- amorphous InGaZnO4, O atom (neighbours Zn at 1.95 Å (which has 4 O), Ga at 1.96 Å (5 O), Zn at 2.05 Å (5 O), In at 2.13 Å (5 O); 2.54 Å from the defect) at interstitial H (charge -1; as H on metal; nearest metals Zn at 1.7 Å, In at 1.8 Å, Ga at 2.9 Å, Zn at 3.0 Å and In at 3.2 Å): HSE06 ΔSCF on r2SCAN geometries (remark: not checked against measurements; a learned potential made the glass; usually not the lowest form at this charge; includes a lasting rearrangement of the glass; without the cell's charged background, about 0.2 eV higher per unit of positive charge) O 1s core-level binding energy shift relative to the O average in the defect-free film -0.61 eV